- LaTa3O9 (Pnma), Ti on Ta's site, site 4a at 0 0 0: HSE06 transition level above valence band (-1/-2) 3.85 eV, transition level below conduction band (-1/-2) 0.44 eV
- TaMn₂B₄ (011) (Immm), top layer Mn, then B and, on the other side, top layer Ta, then Mn: r2SCAN mean surface energy 3.36 J/m², mean tensile surface stress averaged over directions 1.0 N/m
- Sc6Ga2O (Fm-3m), (110) surface, ending in half a plane of Sc over Sc2Ga2O: r2SCAN surface energy 1.3 J/m2
- barium ditelluride (BaTe₂) (I4/mcm), (101) slab, top layer Te, then Ba: r²SCAN+rVV10 surface energy 0.5 J/m2